monoclinic AlNbO4 (space group C2/m, #12), (001)-plane biaxial strain: +1% by LDA → strain energy Es 2.862 meV per atom, average in-plane stress (σxx + σyy)/2 (tensile > 0) 3.938 GPa
cubic HgTe (space group F-43m, #216), uniaxial [111] strain of +2% by rSCAN → strain energy Es 2.239 meV per atom, uniaxial normal stress (compression negative) 1.038 GPa
alpha-cristobalite GeO2 (space group P4_12_12, #92), (110)-plane biaxial strain: +1% by LDA → strain energy Es 0.406 meV per atom, average in-plane stress (σxx + σyy)/2 (tensile > 0) 0.445 GPa
Mg6SO3Se2 (space group P1), +2% biaxial strain in the (100) plane by SevenNet-0 (machine-learned potential) → strain energy Es 5.497 meV per atom, average in-plane stress (σxx + σyy)/2 (tensile > 0) 2.402 GPa
orthorhombic Ga5P4Sb (space group Imm2, #44), (100) plane strained biaxially by +1%, remaining dimensions unchanged by PET-MAD-S 1.6 (machine-learned potential) → strain energy Es 2.390 meV per atom, average in-plane stress (σxx + σyy)/2 (tensile > 0) 1.708 GPa
cubic BaFeO3 (space group Pm-3m), +2.4% biaxial strain in the (111) plane, other dimensions held by PET-OMat-S (machine-learned potential) → strain energy Es 12.67 meV per atom, average in-plane stress (σxx + σyy)/2 (tensile > 0) 6.064 GPa
rhombohedral B5P3Sb2 (space group R3m, #160), (0001)-plane biaxial strain: +3% by LDA → strain energy Es 25.20 meV per atom, average in-plane stress (σxx + σyy)/2 (tensile > 0) 9.264 GPa
monoclinic AlBN2 (space group Pm, #6), uniaxial [100] strain of +2% by rVV10 → strain energy Es 2.604 meV per atom, uniaxial normal stress (compression negative) 4.162 GPa
Cd2Hg2SeS2Te (space group Pm), -1% uniaxial strain along [010] by Hartree-Fock → strain energy Es 0.584 meV per atom, uniaxial normal stress (compression negative) -0.595 GPa
tetragonal Na3H2At (space group I4/mmm, #139), (001)-plane biaxial strain: -1% by r2SCAN → strain energy Es 0.734 meV per atom, average in-plane stress (σxx + σyy)/2 (tensile > 0) -0.579 GPa
rhombohedral In3Al2N2P3 (space group R3m, #160), +2.4% axial strain along [1-100] at fixed cross-section by PET-OMAD-S (machine-learned potential) → strain energy Es 4.985 meV per atom, uniaxial normal stress (compression negative) 3.426 GPa
rhombohedral ZnPbF6 (space group R-3, #148), uniaxial [1-100] strain of +3% by SOGGA → strain energy Es 0.154 meV per atom, uniaxial normal stress (compression negative) 0.745 GPa